We ran PW91 on willemite-II Si3N4 and found that its energy relative to the P63/m structure is 82.97 meV/atom.
We ran PBE on Ge3N4 (I-43d) and found that its energy relative to the P63/m structure is 61.68 meV/atom.